Simulation summary

SnZnAu2O4 (P-3m1, #164); PBEsol; density of states within about 0.2 eV of the Fermi energy: 0.614 states/eV per atom